Compound & Space group & System & Theory & Remark & Result \\
\hline
Mn2Fe & C2/m & (100) surface, 8.6 Å film & r2SCAN & doubtful & net magnetization 1.70 μB/atom \\
rhombohedral As4BGa4Sb (11-20) & #160 & 7.9 Å film & BEEF-vdW & doubtful: it includes the strain energy of another functional's geometry & specific surface energy 0.34 J m-2 \\
trigonal Ba-Sr-Pt compound BaSrPt & #156 & neutral strontium vacancy (V_Sr), 27-atom cell & r2SCAN+SOC & - & DOS near EF (about ±0.4 eV) 0.503 states/eV per atom \\
monoclinic Y-Hf-Ni compound YHf2Ni9 & #12 & neutral hafnium-on-nickel antisite (Hf_Ni) (site 3 of 3), 36-atom cell & PBEsol & - & DOS near EF (about ±0.4 eV) 0.833 states/eV per atom \\
rhombohedral Pb4Se4SnTe (11-20) & #166 & 8.7 Å film & PBEsol & - & specific surface energy 0.34 J m-2 \\
CuZnBi & Cmcm & sheet, 1 layer & HSE03 & doubtful & work function φ 4.00 eV \\
tetragonal ordered AlAs0.25Sb0.75 & #121 & - & r2SCAN+D3(BJ) & doubtful: it includes the strain energy of another functional's geometry & E_f -0.31 eV/atom \\
tetragonal hafnium iridium silicide (Hf2IrSi2) & #127 & (100) surface, 6.2 Å film & HSE06 & doubtful: it includes the strain energy of another functional's geometry & specific surface energy 2.32 J m-2 \\
tetragonal Lu-Pb compound LuPb2 (101) & #139 & 10.9 Å film & PBEsol & - & specific surface energy 0.76 J m-2 \\
hexagonal Ru-Ir compound Ru3Ir & #194 & - & PBEsol & - & DOS near EF (about ±0.4 eV) 0.824 states/eV per atom \\
Sr2RuCuO6 & R3 & - & r2SCAN & doubtful: the cell isn't fully relaxed & V/N 12.0 Å³/atom \\
rhombohedral Be-Nb compound Be3Nb & #166 & neutral beryllium vacancy (V_Be) (site 3 of 3), 48-atom cell & r2SCAN-L & - & DOS near EF (about ±0.4 eV) 0.362 states/eV per atom \\